First-principles data

rutile tin(IV) oxide [P4₂/mnm], missing tin atom neighboring antimony substituting for tin, charge -2, spin 1/2, about C1 symmetry, nucleus: Sb with 6 O at 1.88 to 2.07 Å, part of the defect, 5.11 Å from the atom with the most spin by PBEsol on HSE06 geometries (remark: not fully relaxed; the isotropic part lacks core polarization; in a test radical the isotropic part was over 25% off the all-electron value) → isotropic ¹²¹Sb hyperfine coupling a -2.14 MHz, axial ¹²¹Sb hyperfine coupling b (A∥ = a + 2b) 0.13 MHz